DFT results

CaI2Sc4Se4 (No. 164)
functional: r2SCAN+rVV10
net magnetic moment: 0.00 μB per atom

As3I5In2Zn4 (No. 38), (010) surface plane
functional: r2SCAN+rVV10
surface energy: 0.49 J/m²

AsBrCd2 (No. 122)
functional: r2SCAN+rVV10
calculated band gap: 0.94 eV

Ir3Ru2 (No. 166)
functional: r2SCAN meta-GGA
volume: 13.9 Å³ per atom

ZnSiN2 (zinc silicon nitride) (No. 122), temperature: 300, grain: 20
functional: Boltzmann equation in PET-MAD, on a structure that the potential relaxed and DFT didn't
share of the lattice thermal conductivity that is tunnelling between modes at 300 K by the Boltzmann equation in a learned potential: 0.42 %
share of the heat-carrying phonons' scattering that is by four-phonon collisions at 300 K by the Boltzmann equation in a learned potential: 3.7 %
free path beyond which half of the heat is carried at 300 K by the Boltzmann equation in a learned potential: 441.6 nm
lattice thermal conductivity along a at 300 K by the Boltzmann equation in a learned potential: 51.84 W/(m K)
lattice thermal conductivity along b at 300 K by the Boltzmann equation in a learned potential: 51.84 W/(m K)
lattice thermal conductivity along c at 300 K by the Boltzmann equation in a learned potential: 52.67 W/(m K)

AlAs3HfO12Tl2 (No. 198), temperature: 300
functional: r2SCAN meta-GGA
lattice thermal conductivity in its best direction at 300 K by the Boltzmann equation in r2SCAN: 0.97 W/(m K)
mean lattice thermal conductivity with one isotope of each element at 300 K by the Boltzmann equation in r2SCAN: 0.97 W/(m K)
share of the heat-carrying phonons' scattering that is by four-phonon collisions at 300 K by the Boltzmann equation in r2SCAN: 16.7 %
free path beyond which half of the heat is carried at 300 K by the Boltzmann equation in r2SCAN: 31.0 nm
lattice thermal conductivity along a at 300 K by the Boltzmann equation in r2SCAN: 0.97 W/(m K)
lattice thermal conductivity along b at 300 K by the Boltzmann equation in r2SCAN: 0.97 W/(m K)

Mn7S10Sb2 (No. 12)
functional: r2SCAN+rVV10
shear modulus: 30 GPa
Young's modulus: 75 GPa

InKSb4 (No. 62), temperature: 300
functional: Boltzmann equation in PET-MAD, on a structure that the potential relaxed and DFT didn't
mean lattice thermal conductivity at 300 K by the Boltzmann equation in a learned potential: 1.08 W/(m K)
lattice thermal conductivity in its best direction at 300 K by the Boltzmann equation in a learned potential: 2.19 W/(m K)
lattice thermal conductivity in its worst direction at 300 K by the Boltzmann equation in a learned potential: 0.48 W/(m K)
ratio of the best direction's lattice thermal conductivity to the worst's at 300 K by the Boltzmann equation in a learned potential: 4.58
mean lattice thermal conductivity with one isotope of each element at 300 K by the Boltzmann equation in a learned potential: 1.09 W/(m K)
mean width of the phonons, as a share of their frequency, at 300 K by the Boltzmann equation in a learned potential: 2.16 %

spinel MgO4Rh2 (No. 227), temperature: 300
functional: HSE06 hybrid DFT
lattice thermal conductivity in its best direction at 300 K by the Boltzmann equation in HSE06: 69.92 W/(m K)
mean lattice thermal conductivity with one isotope of each element at 300 K by the Boltzmann equation in HSE06: 70.26 W/(m K)
share of the heat-carrying phonons' scattering that is by four-phonon collisions at 300 K by the Boltzmann equation in HSE06: 2.5 %
free path beyond which half of the heat is carried at 300 K by the Boltzmann equation in HSE06: 246.6 nm
lattice thermal conductivity along a at 300 K by the Boltzmann equation in HSE06: 69.92 W/(m K)
lattice thermal conductivity along b at 300 K by the Boltzmann equation in HSE06: 69.92 W/(m K)

BaOs2Si2 (No. 70), (110) surface plane
functional: r2SCAN meta-GGA
surface energy: 1.47 J/m²

Al3La3LiSe14Y3 (No. 143), (0001) surface plane
functional: r2SCAN+rVV10
surface energy: 0.75 J/m²

BO4V (No. 82)
functional: a fit to the RPA's screening (on r2SCAN's bands)
inverse range of the screening: 1.25 Å⁻¹